According to HSE06, Mg2GeSiAs4 (I-4) has a ΔEf of -0.38 eV atom⁻¹.